Relaxed structures from a DFT study of the etch step *Zn + *OH + HF(g) + NH3(g) → *Zn-F + H2O(g) + NH3(g) (HF turning OH into H2O, with NH3 as the proton's relay) on hydroxylated wurtzite ZnO(0001), with 5.6 bridging OH per nm²

They can include metastable forms, forms that only their symmetry keeps from distorting, and reference structures, such as a clean host or a free molecule. Many lattices were held, and may come from another functional. Learned potentials proposed many of the starting structures, and made any amorphous part.

A slab (1 F, 16 H, 1 N, 54 O and 48 Zn atoms), relaxed in r2SCAN+rVV10 with the first 54 atoms held:
120
Lattice="11.174 0 0 -5.587 9.677 0 0 0 27.5" pbc="T T F"
H 0.863 1.576 6
H 6.45 1.576 6
H 0.863 4.802 6
H 6.45 4.801 6
H 0.863 8.027 6
H 6.45 8.027 6
O 0.86 1.577 6.964
O 6.447 1.577 6.964
O 3.672 3.197 6.997
O 9.259 3.197 6.997
O 0.86 4.803 6.964
O 6.447 4.803 6.964
O -1.915 6.423 6.997
O 3.672 6.423 6.997
O 0.86 8.028 6.964
O 6.447 8.029 6.964
O -1.915 9.648 6.997
O 3.672 9.649 6.997
Zn 4.475 1.585 7.592
Zn 10.062 1.585 7.592
Zn 1.898 3.19 7.625
Zn 7.486 3.19 7.625
Zn -1.112 4.81 7.592
Zn 4.475 4.81 7.592
Zn -3.689 6.416 7.625
Zn 1.899 6.416 7.625
Zn -1.112 8.036 7.592
Zn 4.475 8.036 7.592
Zn -3.689 9.642 7.625
Zn 1.898 9.642 7.625
O 4.606 1.587 9.586
O 10.193 1.587 9.586
O 1.751 3.179 9.559
O 7.339 3.179 9.559
O -0.981 4.812 9.586
O 4.606 4.812 9.586
O 1.752 6.405 9.559
O 7.339 6.405 9.559
O -0.981 8.038 9.586
O 4.606 8.038 9.586
O -3.836 9.63 9.559
O 1.751 9.63 9.559
Zn 3.638 3.2 10.166
Zn 9.225 3.2 10.166
Zn -1.949 6.425 10.166
Zn 3.638 6.425 10.166
Zn -1.949 9.651 10.166
Zn 3.638 9.651 10.166
Zn 0.864 1.565 10.272
Zn 6.451 1.565 10.272
Zn 0.864 4.791 10.272
Zn 6.451 4.79 10.272
Zn 0.864 8.016 10.272
Zn 6.451 8.016 10.272
O 3.634 3.141 12.132
O 9.16 3.223 12.139
O -1.995 6.439 12.15
O 3.566 6.393 12.147
O -1.954 9.601 12.138
O 3.637 9.656 12.121
O 0.856 1.608 12.203
O 6.475 1.609 12.219
O 0.904 4.807 12.25
O 6.466 4.795 12.228
O 6.437 8.033 12.217
O 0.871 8.021 12.258
Zn 10.129 1.62 12.725
Zn -1.026 4.819 12.699
Zn 4.557 4.782 12.711
Zn 4.527 8.01 12.703
Zn 4.587 1.531 12.766
Zn -1.025 8.009 12.839
Zn -3.796 9.669 12.821
Zn 1.828 3.168 12.899
Zn 7.349 6.418 12.911
Zn 1.808 9.672 12.862
Zn 7.366 3.197 13.008
Zn 1.777 6.426 12.997
O 4.521 4.73 14.636
O -0.978 4.867 14.636
O 4.474 7.974 14.648
O 4.589 1.404 14.7
O 10.108 1.686 14.658
O 7.5 0.047 14.801
O 1.743 0.054 14.769
O -1.025 7.947 14.824
O 1.898 3.129 14.894
O 7.252 6.497 14.897
O 7.371 3.23 15.016
O 1.759 6.432 15.091
Zn 9.35 0.007 15.305
Zn 6.299 8.17 15.306
Zn 3.798 3.067 15.356
Zn -1.886 3.307 15.413
Zn 0.814 4.693 15.374
Zn 3.735 6.345 15.406
Zn -2.005 6.367 15.394
Zn -1.993 9.574 15.407
Zn 0.703 1.611 15.531
Zn 0.831 8.212 15.513
Zn 6.28 4.83 15.597
Zn 6.335 1.526 15.698
O 5.364 9.63 16.633
O -0.153 3.319 16.709
O 5.224 3.063 16.8
O 5.142 6.124 16.912
O 0.51 9.557 16.952
O -2.373 5.457 17.112
F -2.354 9.305 17.305
H -0.341 9.481 17.41
H -1.575 5.069 17.489
H 4.836 5.459 17.543
H 5.244 9.559 17.585
H 5.043 2.762 17.696
H -0.107 3.23 17.667
H 6.458 7.046 17.797
H -3.116 6.441 17.886
H -3.35 8.161 17.861
N -3.786 7.268 18.214
H -3.865 7.307 19.224

A slab (1 F, 16 H, 1 N, 54 O and 48 Zn atoms), relaxed in r2SCAN+rVV10 with the first 54 atoms held:
120
Lattice="11.174 0 0 -5.587 9.677 0 0 0 27.5" pbc="T T F"
H 0.863 1.576 6
H 6.45 1.576 6
H 0.863 4.802 6
H 6.45 4.801 6
H 0.863 8.027 6
H 6.45 8.027 6
O 0.86 1.577 6.964
O 6.447 1.577 6.964
O 3.672 3.197 6.997
O 9.259 3.197 6.997
O 0.86 4.803 6.964
O 6.447 4.803 6.964
O -1.915 6.423 6.997
O 3.672 6.423 6.997
O 0.86 8.028 6.964
O 6.447 8.029 6.964
O -1.915 9.648 6.997
O 3.672 9.649 6.997
Zn 4.475 1.585 7.592
Zn 10.062 1.585 7.592
Zn 1.898 3.19 7.625
Zn 7.486 3.19 7.625
Zn -1.112 4.81 7.592
Zn 4.475 4.81 7.592
Zn -3.689 6.416 7.625
Zn 1.899 6.416 7.625
Zn -1.112 8.036 7.592
Zn 4.475 8.036 7.592
Zn -3.689 9.642 7.625
Zn 1.898 9.642 7.625
O 4.606 1.587 9.586
O 10.193 1.587 9.586
O 1.751 3.179 9.559
O 7.339 3.179 9.559
O -0.981 4.812 9.586
O 4.606 4.812 9.586
O 1.752 6.405 9.559
O 7.339 6.405 9.559
O -0.981 8.038 9.586
O 4.606 8.038 9.586
O -3.836 9.63 9.559
O 1.751 9.63 9.559
Zn 3.638 3.2 10.166
Zn 9.225 3.2 10.166
Zn -1.949 6.425 10.166
Zn 3.638 6.425 10.166
Zn -1.949 9.651 10.166
Zn 3.638 9.651 10.166
Zn 0.864 1.565 10.272
Zn 6.451 1.565 10.272
Zn 0.864 4.791 10.272
Zn 6.451 4.79 10.272
Zn 0.864 8.016 10.272
Zn 6.451 8.016 10.272
O 3.609 3.159 12.143
O 9.173 3.223 12.138
O 3.555 6.409 12.148
O -1.996 6.462 12.143
O -1.956 9.621 12.139
O 3.648 9.676 12.115
O 0.89 1.576 12.226
O 6.472 1.608 12.214
O 6.446 4.776 12.224
O 6.43 7.989 12.197
O 0.904 4.792 12.26
O 0.872 8.023 12.254
Zn 10.153 1.625 12.716
Zn -1.032 4.839 12.681
Zn 4.542 4.797 12.718
Zn 4.535 8.024 12.705
Zn 4.582 1.555 12.763
Zn -1.022 8.033 12.832
Zn -3.799 9.59 12.83
Zn 1.816 9.673 12.844
Zn 1.816 3.163 12.943
Zn 7.344 6.392 12.916
Zn 7.37 3.195 12.993
Zn 1.766 6.425 12.999
O 4.455 4.783 14.649
O -1.021 4.938 14.609
O 4.467 8.037 14.631
O 4.597 1.487 14.696
O -0.976 1.723 14.661
O 7.529 0.07 14.777
O -1.002 8.034 14.82
O -3.84 9.498 14.78
O 7.281 6.382 14.877
O 1.83 3.095 14.997
O 7.417 3.221 14.989
O 1.714 6.45 15.096
Zn 9.375 0.058 15.299
Zn -2.012 6.456 15.348
Zn 0.818 1.423 15.404
Zn 3.775 3.108 15.394
Zn -1.848 3.316 15.357
Zn 0.748 4.718 15.425
Zn 3.681 6.418 15.366
Zn -1.989 9.638 15.394
Zn 6.232 7.978 15.54
Zn 0.838 8.274 15.513
Zn 6.233 4.799 15.613
Zn 6.376 1.572 15.663
O 10.96 0.066 16.653
O 5.321 3.214 16.731
O 5.262 6.444 16.713
O -0.48 3.836 16.871
O 0.554 9.661 16.957
H 5.234 0.083 17.293
F 3.379 0.306 17.28
O -1.963 5.981 17.308
H -1.37 5.186 17.373
H -0.168 3.211 17.534
H 10.903 0.075 17.613
H 5.193 3.141 17.682
H 5.191 6.447 17.672
H -1.642 6.693 17.971
H -1.755 8.73 18.508
H -0.25 8.21 18.845
N -1.229 7.947 18.919
H -1.459 7.878 19.904

A slab (1 F, 16 H, 1 N, 54 O and 48 Zn atoms), relaxed in r2SCAN+rVV10 with the first 54 atoms held:
120
Lattice="11.174 0 0 -5.587 9.677 0 0 0 27.5" pbc="T T F"
H 0.863 1.576 6
H 6.45 1.576 6
H 0.863 4.802 6
H 6.45 4.801 6
H 0.863 8.027 6
H 6.45 8.027 6
O 0.86 1.577 6.964
O 6.447 1.577 6.964
O 3.672 3.197 6.997
O 9.259 3.197 6.997
O 0.86 4.803 6.964
O 6.447 4.803 6.964
O -1.915 6.423 6.997
O 3.672 6.423 6.997
O 0.86 8.028 6.964
O 6.447 8.029 6.964
O -1.915 9.648 6.997
O 3.672 9.649 6.997
Zn 4.475 1.585 7.592
Zn 10.062 1.585 7.592
Zn 1.898 3.19 7.625
Zn 7.486 3.19 7.625
Zn -1.112 4.81 7.592
Zn 4.475 4.81 7.592
Zn -3.689 6.416 7.625
Zn 1.899 6.416 7.625
Zn -1.112 8.036 7.592
Zn 4.475 8.036 7.592
Zn -3.689 9.642 7.625
Zn 1.898 9.642 7.625
O 4.606 1.587 9.586
O 10.193 1.587 9.586
O 1.751 3.179 9.559
O 7.339 3.179 9.559
O -0.981 4.812 9.586
O 4.606 4.812 9.586
O 1.752 6.405 9.559
O 7.339 6.405 9.559
O -0.981 8.038 9.586
O 4.606 8.038 9.586
O -3.836 9.63 9.559
O 1.751 9.63 9.559
Zn 3.638 3.2 10.166
Zn 9.225 3.2 10.166
Zn -1.949 6.425 10.166
Zn 3.638 6.425 10.166
Zn -1.949 9.651 10.166
Zn 3.638 9.651 10.166
Zn 0.864 1.565 10.272
Zn 6.451 1.565 10.272
Zn 0.864 4.791 10.272
Zn 6.451 4.79 10.272
Zn 0.864 8.016 10.272
Zn 6.451 8.016 10.272
O 3.575 3.184 12.132
O 9.172 3.196 12.136
O -2.001 6.416 12.132
O 3.587 6.428 12.132
O -2.007 9.65 12.126
O 3.59 9.636 12.133
O 0.891 1.573 12.235
O 6.476 1.565 12.235
O 0.887 4.796 12.239
O 6.467 4.791 12.231
O 0.891 8.026 12.232
O 6.48 8.031 12.225
Zn 4.558 1.576 12.695
Zn 10.149 1.577 12.675
Zn -1.028 4.808 12.701
Zn 4.545 4.802 12.667
Zn -1.03 8.041 12.666
Zn 4.573 8.032 12.714
Zn 7.359 6.416 12.948
Zn 1.777 3.182 12.975
Zn 7.364 3.179 12.954
Zn 1.782 6.413 12.957
Zn -3.801 9.634 12.98
Zn 1.793 9.632 12.969
O 4.537 1.569 14.624
O 10.124 1.574 14.606
O -1.05 4.81 14.639
O 4.51 4.791 14.597
O -1.042 8.05 14.594
O 4.586 8.026 14.642
O 7.377 6.386 14.94
O 1.788 3.19 15.002
O 7.377 3.18 14.975
O 1.809 6.409 14.967
O -3.782 9.647 14.976
O 1.814 9.633 14.982
Zn 3.717 3.177 15.319
Zn 9.296 3.177 15.298
Zn 3.725 6.424 15.32
Zn -1.88 6.455 15.274
Zn 3.737 9.628 15.328
Zn -1.879 9.633 15.36
Zn 6.248 4.804 15.504
Zn 0.678 1.569 15.571
Zn 6.266 1.56 15.586
Zn 0.688 4.812 15.587
Zn 0.685 8.02 15.562
Zn 6.321 8.02 15.688
O 10.869 0 16.729
O -0.375 3.223 16.747
O 5.302 3.189 16.732
O -0.289 6.434 16.712
O 5.256 6.374 16.717
O -0.3 9.638 16.72
F -3.303 7.726 17.497
H -2.035 4.99 17.573
H -0.383 6.649 17.645
H -0.447 3.036 17.688
H 5.095 3.161 17.672
H 7.529 4.658 17.714
H 5.12 6.378 17.669
H -3.187 6.732 17.697
H -0.475 9.63 17.666
H 5.19 9.66 17.686
N -2.905 5.289 18.023
H -2.791 5.148 19.023

A slab (1 F, 16 H, 1 N, 54 O and 48 Zn atoms), relaxed in r2SCAN+rVV10 with the first 54 atoms held:
120
Lattice="11.174 0 0 -5.587 9.677 0 0 0 27.5" pbc="T T F"
H 0.863 1.576 6
H 6.45 1.576 6
H 0.863 4.802 6
H 6.45 4.801 6
H 0.863 8.027 6
H 6.45 8.027 6
O 0.86 1.577 6.964
O 6.447 1.577 6.964
O 3.672 3.197 6.997
O 9.259 3.197 6.997
O 0.86 4.803 6.964
O 6.447 4.803 6.964
O -1.915 6.423 6.997
O 3.672 6.423 6.997
O 0.86 8.028 6.964
O 6.447 8.029 6.964
O -1.915 9.648 6.997
O 3.672 9.649 6.997
Zn 4.475 1.585 7.592
Zn 10.062 1.585 7.592
Zn 1.898 3.19 7.625
Zn 7.486 3.19 7.625
Zn -1.112 4.81 7.592
Zn 4.475 4.81 7.592
Zn -3.689 6.416 7.625
Zn 1.899 6.416 7.625
Zn -1.112 8.036 7.592
Zn 4.475 8.036 7.592
Zn -3.689 9.642 7.625
Zn 1.898 9.642 7.625
O 4.606 1.587 9.586
O 10.193 1.587 9.586
O 1.751 3.179 9.559
O 7.339 3.179 9.559
O -0.981 4.812 9.586
O 4.606 4.812 9.586
O 1.752 6.405 9.559
O 7.339 6.405 9.559
O -0.981 8.038 9.586
O 4.606 8.038 9.586
O -3.836 9.63 9.559
O 1.751 9.63 9.559
Zn 3.638 3.2 10.166
Zn 9.225 3.2 10.166
Zn -1.949 6.425 10.166
Zn 3.638 6.425 10.166
Zn -1.949 9.651 10.166
Zn 3.638 9.651 10.166
Zn 0.864 1.565 10.272
Zn 6.451 1.565 10.272
Zn 0.864 4.791 10.272
Zn 6.451 4.79 10.272
Zn 0.864 8.016 10.272
Zn 6.451 8.016 10.272
O 3.585 3.19 12.13
O 9.158 3.195 12.125
O -2.009 6.414 12.129
O 3.576 6.419 12.131
O -2.006 9.643 12.139
O 3.582 9.638 12.123
O 0.889 1.57 12.236
O 6.478 1.572 12.236
O 0.881 4.802 12.231
O 6.474 4.795 12.235
O 0.888 8.025 12.233
O 6.474 8.026 12.237
Zn 4.563 1.581 12.685
Zn 10.137 1.582 12.663
Zn -1.036 4.8 12.69
Zn 4.556 4.808 12.677
Zn -1.029 8.022 12.674
Zn 4.554 8.031 12.687
Zn 1.78 3.192 12.954
Zn 7.367 3.184 12.978
Zn 1.773 6.411 12.971
Zn 7.364 6.41 12.965
Zn -3.81 9.636 12.975
Zn 1.788 9.635 12.967
O 4.538 1.584 14.62
O 10.083 1.583 14.581
O -1.064 4.792 14.614
O 4.534 4.815 14.607
O -1.047 8.014 14.607
O 4.535 8.037 14.616
O 1.8 3.192 14.959
O 7.369 3.183 14.995
O 1.793 6.407 14.982
O 7.385 6.405 14.975
O -3.793 9.637 15.008
O 1.802 9.633 14.973
Zn 3.708 3.206 15.309
Zn 9.288 3.187 15.35
Zn -1.874 6.405 15.327
Zn 3.709 6.424 15.321
Zn -1.855 9.631 15.277
Zn 3.717 9.648 15.339
Zn 0.631 1.609 15.539
Zn 6.269 1.568 15.589
Zn 0.659 4.792 15.602
Zn 6.253 4.795 15.584
Zn 0.684 8.02 15.581
Zn 6.257 8.007 15.575
O 10.848 0.004 16.722
O -0.31 3.186 16.689
O 5.23 3.191 16.732
O -0.317 6.413 16.715
O 5.284 6.425 16.71
O -0.286 9.639 16.707
H 1.963 0.313 17.357
H 10.681 0.228 17.647
H -0.329 2.983 17.636
H 5.14 3.307 17.683
H -0.44 6.33 17.666
H 5.15 6.494 17.66
H -0.347 9.592 17.666
H 3.078 1.447 17.773
N 2.338 0.852 18.141
H 2.774 0.193 18.779
H 1.123 1.505 18.769
F 0.253 1.842 19.147

A slab (1 F, 11 H, 53 O and 48 Zn atoms), relaxed in r2SCAN+rVV10 with the first 54 atoms held:
113
Lattice="11.174 0 0 -5.587 9.677 0 0 0 27.5" pbc="T T F"
H 0.863 1.576 6
H 6.45 1.576 6
H 0.863 4.802 6
H 6.45 4.801 6
H 0.863 8.027 6
H 6.45 8.027 6
O 0.86 1.577 6.964
O 6.447 1.577 6.964
O 3.672 3.197 6.997
O 9.259 3.197 6.997
O 0.86 4.803 6.964
O 6.447 4.803 6.964
O -1.915 6.423 6.997
O 3.672 6.423 6.997
O 0.86 8.028 6.964
O 6.447 8.029 6.964
O -1.915 9.648 6.997
O 3.672 9.649 6.997
Zn 4.475 1.585 7.592
Zn 10.062 1.585 7.592
Zn 1.898 3.19 7.625
Zn 7.486 3.19 7.625
Zn -1.112 4.81 7.592
Zn 4.475 4.81 7.592
Zn -3.689 6.416 7.625
Zn 1.899 6.416 7.625
Zn -1.112 8.036 7.592
Zn 4.475 8.036 7.592
Zn -3.689 9.642 7.625
Zn 1.898 9.642 7.625
O 4.606 1.587 9.586
O 10.193 1.587 9.586
O 1.751 3.179 9.559
O 7.339 3.179 9.559
O -0.981 4.812 9.586
O 4.606 4.812 9.586
O 1.752 6.405 9.559
O 7.339 6.405 9.559
O -0.981 8.038 9.586
O 4.606 8.038 9.586
O -3.836 9.63 9.559
O 1.751 9.63 9.559
Zn 3.638 3.2 10.166
Zn 9.225 3.2 10.166
Zn -1.949 6.425 10.166
Zn 3.638 6.425 10.166
Zn -1.949 9.651 10.166
Zn 3.638 9.651 10.166
Zn 0.864 1.565 10.272
Zn 6.451 1.565 10.272
Zn 0.864 4.791 10.272
Zn 6.451 4.79 10.272
Zn 0.864 8.016 10.272
Zn 6.451 8.016 10.272
O 3.603 3.161 12.137
O 9.167 3.215 12.136
O 3.557 6.406 12.149
O -1.964 9.632 12.131
O 3.648 9.676 12.114
O 0.888 1.577 12.223
O 6.476 1.605 12.212
O 6.442 4.761 12.227
O -1.996 6.462 12.17
O 0.886 8.021 12.249
O 6.425 7.994 12.197
O 0.91 4.79 12.255
Zn 10.153 1.622 12.73
Zn -1.018 4.811 12.66
Zn 4.534 4.79 12.725
Zn 4.526 8.026 12.711
Zn 4.583 1.566 12.759
Zn -1 8.07 12.794
Zn -3.803 9.599 12.844
Zn 7.408 -0.001 12.858
Zn 7.303 6.388 12.887
Zn 1.816 3.159 12.956
Zn 7.373 3.181 13.014
Zn 1.767 6.418 13.009
O -1.008 4.915 14.6
O 4.47 8.027 14.636
O 4.604 1.486 14.679
O -0.975 1.718 14.668
O 4.455 4.769 14.654
O 7.533 0.063 14.786
O -0.984 8.05 14.801
O -3.833 9.489 14.783
O 7.289 6.371 14.892
O 1.832 3.09 14.993
O 7.424 3.219 15.006
Zn -2.006 6.47 14.999
O 1.714 6.435 15.099
Zn 9.377 0.055 15.308
Zn 0.819 1.422 15.433
Zn 3.765 3.086 15.41
Zn -1.845 3.304 15.425
Zn 3.687 6.407 15.366
Zn -1.979 9.651 15.434
Zn 0.75 4.707 15.49
Zn 0.861 8.253 15.543
Zn 6.218 4.769 15.624
Zn 6.229 7.994 15.568
Zn 6.354 1.547 15.689
O 10.965 0.042 16.655
O 5.313 3.19 16.738
O 5.289 6.426 16.708
O -0.48 3.827 16.834
O 0.538 9.629 16.94
F 3.375 0.383 17.262
H -0.333 9.666 17.375
H 10.927 0.067 17.616
H -0.224 3.321 17.61
H 5.168 3.08 17.683
H 5.198 6.435 17.666
